DFT results

Ge-I, Bi–vacancy pair (Bi_Ge–Va_Ge), at the measured lattice, charge -2, spin 1/2, about Cs symmetry, nucleus: Ge with 4 Ge at 2.46 to 2.52 Å, 2.52 Å from the atom with the most spin, mean of 2 alike; PBEsol on HSE06 geometries (remark: probably depends on the cell's size; sensitive to the k-mesh; the isotropic part lacks core polarization); isotropic ⁷³Ge hyperfine constant -13.0 MHz; anisotropic ⁷³Ge hyperfine coupling constant b (A∥ = a + 2b) -2.28 MHz
zinc-blende SiGe (F-43m), Au on Si's site, an ordered alloy, charge +1, spin 1, about C1 symmetry, nucleus: Ge with 3 Si at 2.39 to 2.40 Å and 1 Au at 2.50 Å, 2.5 Å from the atom with the most spin; HSE (remark: the ground state is unsure; the isotropic part lacks core polarization); isotropic ⁷³Ge hyperfine constant -19.7 MHz; anisotropic ⁷³Ge hyperfine coupling constant b (A∥ = a + 2b) -7.06 MHz